Calculated properties

crystal  symmetry  case  method  electron affinity [eV]  measured
(100)-oriented θ-aluminum(III) oxide surface  C2/m, #12  11.5 Å thick film  PBE+D3  2.7  Al2O3 (phase not stated): electron affinity = 1.92 eV